[DFT (r2SCAN)] BiY3Cl12 [Im-3m, cubic]: volume = 37.2 Å^3/atom